- bare Cu(111), I atom (bonded to 3 Cu of the surface; one of 3 alike) of reacted SbI3 (split into Sb (on Cu) and 3 × I (on Cu)), coverage 1.14 per nm²: r²SCAN ΔSCF on r²SCAN+rVV10 geometries (remark: its lab check passed, but had no case like this; other products may be lower) binding energy of the I 3d5/2 photoemission line (zero at the Fermi level, calibrated using one measured line) 619.35 eV
- bixbyite Y₂O₃, aluminum at the yttrium position (AlY), Y site type: 6 × O at mean 2.28 Å, spin polarization 1 μB at q = +1 and 0 μB at q = 0: HSE mass-weighted structural difference ΔQ = (Σ mi ΔR_i²)^½ between charge states +1 and 0 2.53 amu^½ Å, largest shift in atomic position between the relaxed +1 and 0 charge states 0.15 Å
- inward diffusion of F at the W(100) surface, 1.2 F atoms/nm², from its most stable site up to 2.15 Å deep to that 2.15 to 4.3 Å deep: RPBE on rescaled rev-vdW-DF2 geometries (remark: not checked against measurements) overall activation energy (no ZPE) 0.82 eV
- amorphous In-Ga-O with In:Ga = 3:1, In atom (bonded to 5 O and 1 H; to 6 O without the defect; 2.09 Å from the defect) at interstitial H (charge -1; as H on metal; nearest metals In at 1.7 Å, In at 2.1 Å, In at 2.9 Å, Ga at 3.0 Å and In at 3.6 Å): r²SCAN (remark: such values missed their lab check, which had only other elements; a learned potential made the glass; usually not the lowest form at this charge; includes a lasting rearrangement of the glass) ¹¹⁵In NMR quadrupolar coupling parameter C_Q 192 MHz, EFG tensor asymmetry 0.89
- monoclinic HfO₂ [No. 14], oxygen-tungsten pair (Oᵢ–W(Hf)), charge -1, spin 1/2, about C1 symmetry, nucleus: W with 8 O at 1.96 to 2.33 Å, part of the defect and with the most spin: r²SCAN on HSE06 geometries (remark: transition-metal guests' couplings missed their lab check; the orbital term is left out, and may be large; the isotropic part lacks core polarization; in a test radical the isotropic part was over 25% off the all-electron value) b(¹⁸³W) (hyperfine tensor with A∥ = a + 2b) 27.9 MHz
- As on Si's site near the interface of SiO2 on the polar faces of 4H-SiC, 2.5 Å into the amorphous SiO2 from interface 2, the C face, (000-1), of 4H-SiC against SiO2, at a site bonded to 1 C + 3 O: r²SCAN (remark: one site in one model; its depth differs with its charge; the same calculation in HSE06 missed its lab check) effective U for charge state 0 0.79 eV
- Sc–O bond cleavage by H₃PO₄ in the scandium silicate cluster model Sc(OH)₂(H₂O)-OSi(OH)₃ in aqueous solution, 3 additional explicit water molecules, 1 M etchant, pathway in which the metal first binds the incoming group: ωB97M-V/C-PCM//B3LYP-D4 (remark: this method missed its lab check; the metal has fewer neighbors than in many solids, so may react far more easily than its film; the metal may hold too few waters; ωB97M-V's barriers on metals are below measured ones; forms with a further bridge, which can be much lower, were left out) largest free energy barrier at 25 °C measured from the reactants or any preceding minimum 53.5 kJ/mol, log10 of the pseudo-first-order Eyring rate constant per bond in s⁻¹ at 25 °C and 1 mol/L etchant 3.4
- reaction Ti(N(CH3)2)2* → Ti(CH3NCH2)(N(CH3)2)* + H* on Si/Ti-terminated Ti5Si3(0001): rev-vdW-DF2 (remark: this method puts whole depositions too far uphill; the program warned about an electronic state) ΔEr (each adsorbed species calculated separately) -1.70 eV
- the gas-phase reaction In(NMe2)3 + NH3 → In(NH2)(NMe2)2 + HNMe2: ωB97M-V//PBE0-D3(BJ) (remark: not checked against measurements) G(products) − G(reactants) at 298 K and 1 bar -22 kJ/mol, G(products) − G(reactants) at 500 K and 1 bar -33 kJ/mol
- Ge-substituted AlSb (F-43m, 3.12% Ge occupancy on the Sb site, 5.4×10²⁰ cm⁻³), periodically repeated neutral impurity, at the pure host's r2SCAN+rVV10 lattice constants, SOC not included: HSE06 on r²SCAN geometries (remark: not checked against measurements) εv − εF 0.176 eV, depth of EF below the CB edge 1.867 eV
- one Mn adatom at the A step of Pd(111), the step with a square microfacet: transition-state theory on r²SCAN+rVV10 with PBEsol's prefactor (remark: this method missed its lab check on barriers; the slab's magnetism may be an artefact) terrace hopping rate per path at 25 °C 4.3e+10 s⁻¹, terrace hopping rate per path at 100 °C 9.6e+10 s⁻¹
- ordered Hf₀.₅Zr₀.₅O₂ [No. 7], gold at the hafnium position (AuHf), spin magnetic moments of 1 and 0 μB in charge states 0 and -1, respectively: r²SCAN (remark: such values missed their lab check) emission linewidth at 0 K for electron capture by the 0 charge state 0.50 eV
- hydroxylated anatase TiO2(001), with 4.7 terminal OH per nm², C atom (in C6H18N3Zr; bonded to 3 H and N; one of 6 alike) of the adsorbed product of the step O-H* + Zr(NMe2)4 → O-Zr(NMe2)3* + HNMe2, coverage 0.78 per nm²: PBEsol ΔSCF on r²SCAN+rVV10 geometries (remark: not checked against measurements; the real surface's full reconstruction is left out; the product may have lower forms) C 1s core-level binding-energy shift relative to C bonded to 3 H and N in gaseous Zr(NMe2)4, averaged over 8 such atoms -0.21 eV
- amorphous indium gallium zinc oxide with an atomic ratio of In:Ga:Zn = 1:1:2, O atom (bonded to 2 Ga and 1 Zn at 1.81 to 1.97 Å), pristine structure from quench run 8: r²SCAN with semicore states (remark: such values missed their lab check; a learned potential made the glass) ¹⁷O quadrupolar coupling constant C_Q 4.83 MHz
- clean C54-TiSi₂(001), intact adsorbed Hf(NEtMe)4, surface concentration Γ = 0.64 nm⁻²: r²SCAN on r²SCAN+rVV10 geometries (remark: the thin slab distorts; the surface is metastable, as it has a lower form) work function of the adsorbate-covered surface 3.01 eV
- amorphous Ga-Zn-O with Ga:Zn = 2:1, O atom (bonded to 3 Ga at 1.89 to 1.92 Å), pristine structure from quench run 3: r²SCAN with semicore states (remark: such values missed their lab check; a learned potential made the glass) ¹⁷O quadrupolar coupling constant C_Q 5.96 MHz
- hexagonal Re [No. 194], freestanding 0.45-nm-thick (0001)-oriented thin film, 2-monolayer film, J ∥ [112̄0], 300 K: r²SCAN (remark: not checked against measurements) ballistic conductance per unit width 8.45 G₀/nm, ballistic Landauer conductance per cross-sectional area G/A 1.47 ×10¹⁵ S/m², ballistic G/A as a fraction of the bulk value 1.32, relative conductivity σ/σ_bulk (constant-τ approximation, same τ for both) 1.22
- amorphous indium gallium zinc oxide with an atomic ratio of In:Ga:Zn = 10:1:1, O atom (of a hydroxyl; neighbours Ga at 1.86 Å (which has 5 O), In at 2.24 Å (6 O); H at 0.996 Å; 1.0 Å from the defect) at interstitial H (charge +1; as a hydroxyl; nearest metals Ga at 2.4 Å, In at 2.6 Å, In at 2.8 Å, In at 2.9 Å and Zn at 3.2 Å): LAK with a full core hole on r²SCAN geometries (remark: such values missed their lab check; a learned potential made the glass; includes a lasting rearrangement of the glass) O K-edge absorption onset shift relative to the same atom without the defect 2.34 eV, shift of the intensity-weighted mean energy of the O K-edge absorption vs. the same atom with the defect absent 0.94 eV
- amorphous indium gallium zinc oxide with an atomic ratio of In:Ga:Zn = 1:4:1, Zn atom (bonded to 4 O; to 5 O without the defect; 3.83 Å from the defect) at an O vacancy (charge 0; the missing O was bonded to 2 Ga and 1 Zn; nearest metals Ga at 1.6 Å, Zn at 1.7 Å, Ga at 2.2 Å, Ga at 2.6 Å and In at 3.3 Å): HSE06 on r²SCAN geometries (remark: such values missed their lab check; a learned potential made the glass) nuclear quadrupole coupling constant C_Q of ⁶⁷Zn 22.0 MHz
- wet-chemical oxidation of the Si-Si bond in the SiGe model cluster SiF₃-Si(GeH₃)₃ by aqueous HO₂⁻, 3 further explicit waters, etchant at 1 mol/L, a second alternative to the lowest path found, multistep oxidation: ωB97M-V/C-PCM//B3LYP-D4 (remark: this method missed its lab check; rough, as a constrained structure stands in for a saddle) largest free energy barrier at 25 °C measured from the reactants or any preceding minimum 78.6 kJ/mol
- OH-terminated α-cristobalite SiO₂(101) with 4.9 single Si-OH groups per nm², band of the Ru-C stretch of CH bonded to two C and Ru (2 modes per cell) at the reacting site before the step O-Ru(EtCp)* + N2H4 → O-Ru(NHNH2)* + EtCpH (earlier: Ru(EtCp)(dmpd) binds at O-H and loses dmpd as Hdmpd; dmpd = 2,4-dimethylpentadienyl), slab model with a cell area of 1.6 nm²: r²SCAN+rVV10 (remark: less sure, as it couples to atoms that were held) contribution of the assigned motion to the band 44 %
- hydroxylated (1̄11) face of monoclinic-phase ZrO₂ bearing 4.5 bridging OH groups per square nanometer, C atom (bonded to 3 H and C; one of 3 alike) of intact adsorbed NEt3, surface concentration Γ = 0.75 nm⁻²: PBEsol ΔSCF on r²SCAN+rVV10 geometries (remark: not checked against measurements) core-level C 1s binding-energy shift (relative to C bonded to 3 H and C in gaseous NEt3) -0.41 eV
- reaction Rh(MeCp)(chd)* → Rh(cyclo[CH2CHCHCHCHCH])(MeCp)* + H* on Rh(100), chd: 1,3-cyclohexadiene: RPBE//rev-vdW-DF2 (remark: an adsorbed state has a lower form, perhaps behind a barrier; a lower path, on which other bonds change too, may exist; the reactant is unbound in this method, so this means little) ETS − EIS, with the adsorbed reactant as initial state 0.96 eV
- O dangling bond (backed by one Al and one H) near the interface of amorphous Al2O3 on monolayer WSe2, 0.9 Å into the amorphous Al2O3 from interface 2, total charge 0, reaction: O-H + H′2 → O-H′ + HH′: r²SCAN+rVV10 + transition-state theory with a kT/h prefactor (remark: one path at one site in one model; an end point may not be fully relaxed; not checked against measurements) base-10 logarithm of the zero-point-corrected forward rate in s⁻¹ at 125 °C -5.7, base-10 logarithm of the zero-point-corrected forward rate in s⁻¹ at 400 °C 2.1, log10 of the ZPE-corrected reverse rate constant in s⁻¹ at 125 °C -5.7, log10 of the ZPE-corrected reverse rate constant in s⁻¹ at 400 °C 2.1